DFT results

| formula | symmetry | system | theory | remark | surface energy σ [J/m^2] |
|---|---|---|---|---|---|
| Rb<sub>2</sub>TcCl<sub>2</sub>Br<sub>4</sub> | I4/mmm, no. 139 | (101) facet, thickness t = 17.5 Å | optB86b-vdW | doubtful: it includes the strain energy of another functional's geometry | 0.20 |
| Pb2SeTe | C2/m | (010) surface, 17.8 Å film | HISS | doubtful: it includes the strain energy of another functional's geometry | 0.27 |